DFT results

## 0.5 µm of In4AsP3, doped to 1e15 cm⁻³
diode avalanche simulation with ionisation coefficients from HSE06-matched PBE bands and PBE phonons results
breakdown voltage: 24.1 V